First-principles data

With scalar-relativistic PBE0, we obtain for an isolated neutral Pd–Pd atom pair (lowest electronic state found, head-on collision, by centre-of-mass energy) (remark: not checked against measurements) a minimum approach distance at an energy of 1 eV of 2.016 Å, a minimum approach distance at an energy of 3 eV of 1.875 Å, a minimum approach distance at an energy of 10 eV of 1.659 Å, a minimum approach distance at an energy of 30 eV of 1.436 Å, a minimum approach distance at an energy of 100 eV of 1.169 Å and a minimum approach distance at an energy of 300 eV of 0.926 Å.
Calculations on a pair of neutral Cu and Bi atoms in vacuum (lowest electronic state found, head-on collision, by centre-of-mass energy) with scalar-relativistic Hartree-Fock (remark: not checked against measurements; lacks spin-orbit coupling, which matters here) yield a minimum approach distance at an energy of 1 eV of 2.145 Å, a minimum approach distance at an energy of 3 eV of 1.952 Å, a minimum approach distance at an energy of 10 eV of 1.688 Å, a minimum approach distance at an energy of 30 eV of 1.432 Å and a minimum approach distance at an energy of 100 eV of 1.156 Å.
Calculations on a pair of neutral Sc and I atoms in vacuum (lowest electronic state found, head-on collision, by centre-of-mass energy) with scalar-relativistic CCSD(T) (remark: not checked against measurements) yield a minimum approach distance at an energy of 1000 eV of 0.611 Å.
Calculations on a pair of neutral Ar and Cd atoms in vacuum (lowest electronic state found, head-on collision, by centre-of-mass energy) with scalar-relativistic ωB97M-V (remark: not checked against measurements) yield a minimum approach distance at an energy of 1000 eV of 0.583 Å and a minimum approach distance at an energy of 3000 eV of 0.3949 Å.